amorphous In-Ga-Zn oxide (In:Ga:Zn = 1:2:1), Ga atom (with a share of the trapped electrons; neighbours O at 1.90, 1.99, 2.00 and 2.20 Å; nearest metal Zn at 2.45 Å; 2.6 Å from the defect) at interstitial H (charge -1; as a hydroxyl; nearest metals Ga at 2.5 Å, Ga at 2.6 Å, Ga at 2.6 Å, Ga at 2.6 Å and In at 2.6 Å) | r²SCAN ΔSCF (remark: not checked against measurements; a learned potential made the glass; metals trap two of the electrons, and in HSE06 such forms are almost never as stable as charge +1; without the cell's charged background, about 0.2 eV higher per unit of positive charge) | Ga 2p core-level shift (CLS) from the mean Ga binding energy in the pristine film -0.85 eV
W on N's site in free-standing monolayer h-BN | r²SCAN+rVV10 with spin–orbit coupling (remark: such values missed their lab check) | (+/0) donor level above the valence band 0.29 eV | Fermi-level position of the +1/0 charge-state transition, with the vacuum level as zero -5.75 eV | acceptor ionization energy (0/-) 3.50 eV | Fermi-level position of the 0/-1 charge-state transition, with the vacuum level as zero -2.55 eV
gas-phase reaction Al(NMe2)3 + NH3 → Al(NH2)(NMe2)2 + HNMe2 | transition-state theory on ωB97M-V//PBE0-D3(BJ) (remark: not checked against measurements; the saddle lies below the separated products; the reactants first form a complex; the barrier from the reactants' complex may be much higher) | log10(k′/s⁻¹), with k′ the pseudo-first-order rate constant at 100 Pa co-reactant and 200 °C 5.2 | log10(k′/s⁻¹), with k′ the pseudo-first-order rate constant at 100 Pa co-reactant and 300 °C 4.8 | log10(k′/s⁻¹), with k′ the pseudo-first-order rate constant at 100 Pa co-reactant and 400 °C 4.5
elementary step Si2H6_ad → 2 SiH3_ad on Mo(110) with an O precoverage of 8.0 × 10¹⁴ atoms/cm², periodic surface cell of 1.12 square nanometres | harmonic transition-state theory on optB88-vdW//rev-vdW-DF2 (remark: the same calculation in rev-vdW-DF2 missed its lab check on clean surfaces' barriers; the layer rearranges into a higher form than its reference, and a lower one may exist; an adsorbed state may be short-lived) | log10 of the backward rate constant in site⁻¹ s⁻¹ at 300 °C and unit coverages 5.9
amorphous SiO2 surface with 4.1 OH nm⁻², etch step (*O)2Si(OH)2 + HF(g) → (*O)2SiF(OH) + H2O(g) (HF replacing OH), 1.45 nm² cell, Si site starting with 1.60, 1.63, 1.64 and 1.64 Å bonds to O | rev-vdW-DF2//r²SCAN+rVV10 (remark: not checked against measurements; one patch of a glass that a learned potential made; one site of one small amorphous model; the surface is metastable, as it has a lower form) | reactant adsorption energy before reaction (negative means binding) -0.56 eV | overall reaction energy, separated reactants to separated products -0.19 eV | most favorable ΔEr among the sites examined, with reactants and products both at infinite separation -0.27 eV | reaction energy from the separated reactants to the adsorbed products, before desorption -0.23 eV | desorption energy of the product molecule 0.04 eV
wurtzite-type Al0.75Sc0.25N containing Si at 6.25% of cation sites and charge-balancing cation vacancies at 2.08% of cation sites, (0001) film, +3% biaxial strain, one Al32Sc12Si3N48 SQS | LDA (remark: not checked against measurements) | ε⊥(0) relative to c at fixed strain 10.08 | c-axis static dielectric constant, strain-clamped 17.17
adsorbed layer of B atoms on Ni(111), periodic surface cell of 0.85 square nanometres | RPBE//rev-vdW-DF2 (remark: not checked against measurements; the surface itself rearranges; at best metastable in rev-vdW-DF2; may be far too high, as forms that rebuild the surface were set aside; the thin slab's top layer has slid) | average formation energy per adsorbed species at 11.8 per square nanometre, relative to BH3 and H2 in the gas phase -1.06 eV | average formation energy per adsorbed species at 14.2 per square nanometre, relative to BH3 and H2 in the gas phase -1.01 eV
third activated complex of the reaction in which an aqueous OH⁻ ion breaks the silicon–oxygen bond of the SiO2 model compound SiF3-OSi(OH)2F, 3 further explicit waters, etchant at 1 mol/L, associative path; at this point: Si-O forms | ωB97M-V/SMD//B3LYP-D4 | Wiberg bond index of the Si–O bond to the leaving group 0.59 | IAO net charge q(Si) of the central atom 1.98 e | IAO charge q(O) of the leaving atom -1.04 e | Wiberg bond index of the forming Si–O bond 0.13